DFT results

According to PET-OMAD-S+D3(BJ) (machine-learned potential), PbMgO3 (No. 161) (external pressure of 5 GPa) has an average volume per atom of 11.5 Å3/atom. At the GGA-PBE level, Ni4SiGe3 (Pm) (+2% biaxial strain in the (001) plane) shows a unit-cell parameter a of 5.465 Å, a lattice parameter b of 3.506 Å, a length of lattice vector c of 5.688 Å, a theoretical density of 7.325 g/cc, an average distance from each atom to its closest neighbor of 2.353 Å and a shortest Ge–neighbor distance in the first coordination shell of 2.360 Å. According to DFT-LDA, Al2GaScN4 (No. 156) (30% unlike-species pairs, P3m1 ordering) (remark: doubtful: it includes the strain energy of another functional's geometry) has an energy per atom referenced to the P3m1-ordered phase with 20% unlike pairs of 4.413 meV atom⁻¹. At the GGA-PBE level, Cd3ZnLi4As4 (No. 215) (external pressure of 6 GPa) shows a calculated minimum vertical band gap of 0.416 eV.